Simulation summary

When the reaction N-H* + ZnEt2 → N-ZnEt* + C2H6 (first ligand exchange) on AlN(10-10), with one NH2 on each top Al and one H on each top N (0.93 nm² cell) is calculated with r²SCAN+rVV10, the d_Zn-N (new bond, final state) is 1.98 Å.